Calculated properties

Ca6CuSb2 [P-62m] by r²SCAN+rVV10 => copper 3d occupation number per atom 9.8, copper 3d band centre (filled states only, Fermi level at zero) -2.63 eV, antimony 5s occupation number per atom 1.8, antimony 5s band centre (filled states only, Fermi level at zero) -9.39 eV, antimony 5p occupation number per atom 5.0, antimony 5p band centre (filled states only, Fermi level at zero) -2.55 eV
Mg4Cu2Zn3 [C2/m] by r2SCAN meta-GGA => copper 3d occupation number per atom 9.8, copper 3d band centre (filled states only, Fermi level at zero) -3.49 eV, zinc 3d occupation number per atom 10, zinc 3d band centre (filled states only, Fermi level at zero) -7.55 eV
RaYBr5 [C2/c] by r²SCAN+rVV10 => yttrium 4d occupation number per atom 1.6, bromine 4p occupation number per atom 5.5, occupied Br 4p band center relative to the valence band maximum -1.88 eV
Ti2Al4C5 [R-3m] by r2SCAN meta-GGA => titanium 3d occupation number per atom 2.6, titanium 3d band centre (filled states only, Fermi level at zero) -3.20 eV, aluminum 3p occupation number per atom 1.5, carbon 2p occupation number per atom 3.7, carbon 2p band centre (filled states only, Fermi level at zero) -2.99 eV
LiBaNpF8 [P1] by r²SCAN+U => fluorine 2p occupation number per atom 5.5, occupied F 2p band center relative to the valence band maximum -2.41 eV
C8H14N2O2 [P-1] by r²SCAN+rVV10 => nitrogen 2p occupation number per atom 2.9, occupied N 2p band center relative to the valence band maximum -5.50 eV
LaTeO4F [C2/m] by r2SCAN meta-GGA => tellurium 5p occupation number per atom 1.3, occupied Te 5p band center relative to the valence band maximum -3.81 eV, oxygen 2p occupation number per atom 4.9, occupied O 2p band center relative to the valence band maximum -1.40 eV, fluorine 2p occupation number per atom 5.5, occupied F 2p band center relative to the valence band maximum -1.54 eV
Zr2Mn3Ge [C2/m] by r2SCAN meta-GGA => germanium 4p occupation number per atom 3.3, germanium 4p band centre (filled states only, Fermi level at zero) -3.62 eV
Cu2SnP [Pmmn] by r2SCAN meta-GGA => phosphorus 3p occupation number per atom 3.9, phosphorus 3p band centre (filled states only, Fermi level at zero) -3.92 eV
Sr2MnSn2O8 [C2/m] by r²SCAN+U => manganese 3d occupation number per atom 4.7, occupied Mn 3d band center relative to the valence band maximum -3.41 eV, tin 5s occupation number per atom 0.7, occupied Sn 5s band center relative to the valence band maximum -5.84 eV, tin 5p occupation number per atom 0.9, occupied Sn 5p band center relative to the valence band maximum -3.31 eV
Sr2PbPtO6 [P2_1/c] by r2SCAN meta-GGA => lead 6s occupation number per atom 1.0, occupied Pb 6s band center relative to the valence band maximum -7.90 eV, lead 6p occupation number per atom 0.9, occupied Pb 6p band center relative to the valence band maximum -4.51 eV, platinum 5d occupation number per atom 7.6, occupied Pt 5d band center relative to the valence band maximum -3.69 eV
MnCoRuAl [F-43m] by r2SCAN meta-GGA => manganese 3d occupation number per atom 5.6, manganese 3d band centre (filled states only, Fermi level at zero) -2.55 eV, cobalt 3d occupation number per atom 7.9, cobalt 3d band centre (filled states only, Fermi level at zero) -1.82 eV, ruthenium 4d occupation number per atom 7.6, ruthenium 4d band centre (filled states only, Fermi level at zero) -2.55 eV
CH5N7O3 [C2/c] by r²SCAN+rVV10 => carbon 2p occupation number per atom 1.7, occupied C 2p band center relative to the valence band maximum -6.20 eV, hydrogen 1s occupation number per atom 0.5, occupied H 1s band center relative to the valence band maximum -7.83 eV, oxygen 2p occupation number per atom 4.5, occupied O 2p band center relative to the valence band maximum -3.03 eV
Zr2Ti2In3 [Cmmm] by r2SCAN meta-GGA => zirconium 4d occupation number per atom 3.1, zirconium 4d band centre (filled states only, Fermi level at zero) -1.63 eV, titanium 3d occupation number per atom 2.9, titanium 3d band centre (filled states only, Fermi level at zero) -1.56 eV, indium 5s occupation number per atom 1.1, indium 5s band centre (filled states only, Fermi level at zero) -6.33 eV
Ba2SrRe2N6 [C2/m] by r2SCAN meta-GGA => barium 5p occupation number per atom 6.0, occupied Ba 5p band center relative to the valence band maximum -11.88 eV, rhenium 5d occupation number per atom 4.6, occupied Re 5d band center relative to the valence band maximum -3.67 eV, nitrogen 2p occupation number per atom 4.2, occupied N 2p band center relative to the valence band maximum -2.07 eV
PtGaO2 [R-3m] by r2SCAN meta-GGA => platinum 5d occupation number per atom 8.7, platinum 5d band centre (filled states only, Fermi level at zero) -2.85 eV, gallium 4s occupation number per atom 0.5, gallium 4s band centre (filled states only, Fermi level at zero) -8.55 eV, gallium 4p occupation number per atom 0.7, gallium 4p band centre (filled states only, Fermi level at zero) -6.64 eV